First-principles data

bare Cu(111), reaction HfCl4 → HfCl3* + Cl* at a full inhibitor layer of ethanol (bound by EtOH → C2H5O* + ½ H2; 4.7 per nm²), 1.48 nm² cell, gas at 10 Pa
functional: transition-state theory on rev-vdW-DF2//r²SCAN+rVV10
remark: not checked against measurements; an inhibitor lifts off the surface, over an unknown barrier; from a constrained structure, not a true saddle; includes a rearrangement of the surface; the inhibitors move aside, over an unknown barrier; the top may be a constrained point on the way into the layer; with estimated vibrations
log10 of the net rate per site in s⁻¹, ignoring competing reactions (150 °C): -2.6
log10 of the net rate per site in s⁻¹, ignoring competing reactions (250 °C): -2.1
log10 of the net rate per site in s⁻¹, ignoring competing reactions (350 °C): -1.6

non-crystalline Al2O3 with 7.2 surface OH groups per square nanometer, reaction C8H17S* + H2 → OctSH + H* at a full inhibitor layer of 1-octanethiol (bound by OctSH + OH* → C8H17S* + H2O; 4.5 per nm²), slab cell with a surface area of 1.11 nm²
functional: HSE06-D3(BJ)//r²SCAN+rVV10
remark: r2SCAN+rVV10 missed its lab check on layers' densities and losses; one patch of a glass that a learned potential made; the slab has a lower form
activation barrier (from the adsorbed state): 1.49 eV
transition-state energy (relative to the separated reactants): 1.43 eV
reaction energy (from the separated reactants to the adsorbed products): 0.75 eV
reaction energy (from the separated reactants to the separated products): 1.68 eV
desorption energy of the gaseous product: 0.94 eV

θ-TaN(0001) (full NH layer at the lattice positions of the next N), reaction N-H* + Hf(NMe2)4 → N-Hf(NMe2)3* + HNMe2 (Hf(NMe2)4 = tetrakis(dimethylamido)hafnium), A = 0.89 nm², P = 10 Pa
functional: transition-state theory on rev-vdW-DF2//r²SCAN+rVV10
remark: this method missed its lab check on sticking probabilities; crowded by its periodic images; its electronic state is in doubt
log10 of the reaction probability per collision (250 °C): -12.5

pristine TiN(100), reaction C2H5* → C2H4 + H* at a full inhibitor layer of iodoethane (bound by EtI → C2H5* + I*; 1.7 per nm²), slab cell with a surface area of 1.78 nm²
functional: transition-state theory on optB88-vdW//r²SCAN+rVV10
remark: r2SCAN+rVV10 missed its lab check on layers' densities and losses
Arrhenius activation energy of the forward reaction (250 °C): 1.10 eV
log10 of the rate constant of the forward reaction in s⁻¹ (250 °C): 2.6
log10 of the reverse rate constant in s⁻¹ (250 °C): 9.1
Arrhenius activation energy of desorption of the gaseous product (250 °C): 0.68 eV
log10 of the rate constant of desorption of the gaseous product in s⁻¹ (250 °C): 9.2

non-crystalline HfO2 with 6.7 surface OH groups per square nanometer, reaction O-H* + HfCl4 → O-HfCl3* + HCl at a full inhibitor layer of 1,2-ethanedithiol (bound by ethanedithiol + OH* → C2H5S2* + H2O; 3.3 per nm²), less one molecule per cell,, slab cell with a surface area of 1.19 nm²
functional: optB88-vdW//r²SCAN+rVV10
remark: not checked against measurements; an unconfirmed saddle; one patch of a glass that a learned potential made
transition-state energy (relative to the separated reactants): -0.43 eV
activation barrier (from the adsorbed state): 0.90 eV
shift of the transition-state energy by the inhibitor (inhibited less uninhibited surface, each at its best site): 1.07 eV

bare W(110), reaction [C6H6N]* + HfCp2Me2 → Me* + [C6H6N]Hf(C5H5)2Me* (HfCp2Me2 = bis(cyclopentadienyl)dimethylhafnium) at a full inhibitor layer of aniline (bound by aniline → C6H6N* + ½ H2; 2.7 per nm²), 1.48 nm² cell
functional: r²SCAN+rVV10
remark: not checked against measurements; from a constrained structure, not a true saddle; its electronic state is in doubt
activation barrier (from the adsorbed state): 0.04 eV

model ruthenium native oxide, disordered RuO2 on Ru(0001), OH density 3.8 per nm², reaction Ru(tmm)(CO)3 → Ru(tmm)(CO)2* + CO (Ru(tmm)(CO)3 = tricarbonyl(trimethylenemethane)ruthenium) at a full inhibitor layer of pyridine (bound by pyridine → pyridine*; 1.9 per nm²), less one molecule per cell,, A = 1.57 nm², P = 10 Pa
functional: transition-state theory on optB88-vdW//r²SCAN+rVV10
remark: not checked against measurements; from a constrained structure, not a true saddle; its electronic state is in doubt; one patch of a glass that a learned potential made; the products lie above the transition state; with estimated vibrations
log10 of the net rate per site in s⁻¹, ignoring competing reactions (150 °C): -1.5
log10 of the net rate per site in s⁻¹, ignoring competing reactions (250 °C): -0.6
log10 of the net rate per site in s⁻¹, ignoring competing reactions (350 °C): -0.4

clean Ru(0001) surface, reaction Al(iBu)3 → C12H26Al* + H* (by C-H scission; Al(iBu)3 = triisobutylaluminium) at a full inhibitor layer of aniline (bound by aniline → C6H6N* + ½ H2; 1.9 per nm²), A = 1.57 nm², P = 10 Pa
functional: transition-state theory on r²SCAN+rVV10
remark: not checked against measurements; assumes that the H is carried off; with estimated vibrations
log10 of the net rate per site in s⁻¹, ignoring competing reactions (150 °C): -1.1
log10 of the net rate per site in s⁻¹, ignoring competing reactions (250 °C): 1.6
log10 of the net rate per site in s⁻¹, ignoring competing reactions (350 °C): 3.4

clean Co(0001) surface, bis(cyclopentadienyl)ruthenium adsorbed, slab cell with a surface area of 0.84 nm²
functional: optB88-vdW//r²SCAN+rVV10
remark: not checked against measurements; crowded by its periodic images; the adsorbed molecule has a nearly broken bond
molecular adsorption energy (negative if bound): -1.24 eV

non-crystalline SiO2 with 4.1 surface OH groups per square nanometer, reaction O-H* + MoO2Cl2 → O-MoO2Cl* + HCl at a full inhibitor layer of phenylphosphonic acid (bound by PhPO3H2 + OH* → PC6H6O3* + H2O; 3.4 per nm²), A = 1.45 nm², P = 10 Pa
functional: transition-state theory on ωB97M-V//r²SCAN+rVV10
remark: not checked against measurements; a higher saddle may lie on the way; a surface atom is drawn up, over an unknown barrier; an unconfirmed saddle; one patch of a glass that a learned potential made; the slab has a lower form; with estimated vibrations
log10 of the rate constant of the reaction from the adsorbed state in s⁻¹ (400 °C): -4.8

hydroxylated monoclinic ZrO2(-111), with 4.5 bridging OH per nm², carrying the product of Mo(PhEt)2 → Mo(PhEt)* + PhEt, reaction Mo(PhEt)* + H2 → MoH(PhEt·H)*, slab cell with a surface area of 1.33 nm²
functional: rev-vdW-DF2//r²SCAN+rVV10
remark: not checked against measurements; a lower path may exist; the precursor's own reaction is doubtful
transition-state energy (relative to the separated reactants): 0.20 eV

Cu2O(100) with 5.6 bridging OH per nm² (a model of copper's native oxide), carrying the product of O-H* + CoCp2 → O-Co(C5H5)* + CpH, reaction Co(C5H5)* + H2 → CoH(C5H5)* + H* (with that H on an atom that held the fragment), 1.43 nm² cell, gas at 10 Pa
functional: transition-state theory on rev-vdW-DF2//r²SCAN+rVV10
remark: not checked against measurements; a bond of the adsorbed molecule is much longer than in the gas; a spin crossing wasn't calculated; the precursor's own reaction is doubtful
Arrhenius activation energy of the reaction from the adsorbed state (250 °C): 0.68 eV
log10 of the rate constant of the reaction from the adsorbed state in s⁻¹ (250 °C): 6.5
log10 of the forward rate per site in s⁻¹, ignoring the reverse reaction (250 °C): -1.8

wurtzite-structure (B4) CoO(0001) with 5.7 bridging OH per nm², standing in for the native oxide of cobalt, bis(ethylcyclopentadienyl)ruthenium adsorbed on a full inhibitor layer of 3-hexyne (bound by hexyne + H* → C6H11*; 2.8 per nm²), less one molecule per cell,, slab cell with a surface area of 1.40 nm²
functional: transition-state theory on rev-vdW-DF2//r²SCAN+rVV10
remark: not checked against measurements; this method nearly closes the oxide's gap; with estimated vibrations
Arrhenius activation energy of molecular desorption (250 °C): 0.70 eV
log10 of the rate constant of molecular desorption in s⁻¹ (150 °C): 9.8
log10 of the rate constant of molecular desorption in s⁻¹ (250 °C): 11.5
log10 of the rate constant of molecular desorption in s⁻¹ (350 °C): 12.5

β-Si3N4(0001) with 6.0 OH and 6.0 NH per nm², carrying the product of O-H* + Ru(cymene)(chd) → O-Ru(cymene)(chd·H)*, reaction Ru(cymene)(chd·H)* + H2 → RuH(cymene)(chd·H)* + H* (with that H on an atom that held the fragment), A = 1.50 nm², P = 10 Pa
functional: transition-state theory on ωB97M-V//r²SCAN+rVV10
remark: not checked against measurements; a lower path may exist; the slab has a lower form; with estimated vibrations
log10 of the rate constant of the reaction from the adsorbed state in s⁻¹ (250 °C): 0.9

H-terminated Si0.5Ge0.5(100)-(2×1) (one H per dimer atom), MoF6 adsorbed, slab cell with a surface area of 1.22 nm²
functional: transition-state theory on HSE06-D3(BJ)//r²SCAN+rVV10
remark: not checked against measurements; an electron probably moves on adsorption; its electronic state is in doubt; one random arrangement of the alloy
Arrhenius activation energy of molecular desorption (250 °C): 0.49 eV
log10 of the rate constant of molecular desorption in s⁻¹ (150 °C): 9.0
log10 of the rate constant of molecular desorption in s⁻¹ (250 °C): 10.1
log10 of the rate constant of molecular desorption in s⁻¹ (350 °C): 10.9
log10 of the rate constant of molecular desorption in s⁻¹ (450 °C): 11.4